Calculated properties

formula & space group & case & functional & remark & substitutional energy [eV] \\
\hline
SnPt3Se8 (tin platinum selenide) & C2/m, no. 12 & substitutional antimony impurity at the platinum site (Sb_Pt) (site 1 of 2), 1 in every 6 substituted & HSE06+D3(BJ) & doubtful: it includes the strain energy of another functional's geometry & 1.20 \\